DFT results

r²SCAN+U gives LiLa₂FeO₆ (R-3) a maximum local moment m_max of 2.65 μB, a magnetisation μ_0M of 0.00 T and a ferromagnetic stabilization energy relative to the lowest competing magnetic order of -9 meV per magnetic atom. HSE06 hybrid DFT gives FeB₂O₄ (C2/c) a maximum local moment m_max of 3.49 μB, a magnetisation μ_0M of 0.00 T and a ferromagnetic stabilization energy relative to the lowest competing magnetic order of -4 meV per magnetic atom. r²SCANh gives Zn7Pt(O2)8 (R-3) (remark: the magnetic order is undecided) a maximum local moment m_max of 1.22 μB, a magnetisation μ_0M of 0.00 T and a ferromagnetic stabilization energy relative to the lowest competing magnetic order of -1 meV per magnetic atom. r²SCAN+U gives Fe₄Ga₂O₉ (Cc) a maximum local moment m_max of 3.93 μB, a magnetisation μ_0M of 0.00 T and a ferromagnetic stabilization energy relative to the lowest competing magnetic order of -162 meV per magnetic atom. r2SCAN meta-GGA predicts that Ti3Co5 (Cmmm) has a maximum local moment m_max of 1.93 μB, a magnetisation μ_0M of 0.59 T, an absolute spin polarisation at the Fermi level of 54 % and a ferromagnetic stabilization energy relative to the lowest competing magnetic order of 38 meV per magnetic atom. r2SCAN meta-GGA gives Ba₂₄ZrMo₇O₄₈ (P1) (remark: the magnetic order is undecided) a maximum local moment m_max of 0.71 μB, a magnetisation μ_0M of 0.02 T and a ferromagnetic stabilization energy relative to the lowest competing magnetic order of 0.0 meV per magnetic atom. r2SCAN meta-GGA gives PdZrF₆ (R-3) a maximum local moment m_max of 1.47 μB, a magnetisation μ_0M of 0.00 T and a ferromagnetic stabilization energy relative to the lowest competing magnetic order of -6 meV per magnetic atom. r2SCAN meta-GGA predicts that Ti₄SiBi₂ (I4/mcm) (remark: the magnetic order is undecided) has a maximum local moment m_max of 0.46 μB, a magnetisation μ_0M of 0.00 T, an absolute spin polarisation at the Fermi level of 0.00 % and a ferromagnetic stabilization energy relative to the lowest competing magnetic order of -8 meV per magnetic atom.